Calculated properties

With PET-OMAD-S (machine-learned potential), we obtain for La4Ru4SiGe3 in I4mm a transverse elastic wave velocity in the polycrystal of 1.974 km/s and a Debye temperature derived from elastic moduli of 237.5 K.

Calculations on Rb2LaBiS4 in P2/m with DFT-PBEsol yield a transverse elastic wave velocity in the polycrystal of 2.219 km/s and a Debye temperature derived from elastic moduli of 239.5 K.